Calculated properties

1T-HfS2 (P-3m1, #164), Te_S defect
functional: r²SCAN+rVV10
Bader charge of the Te atom in charge state 0: -0.80 e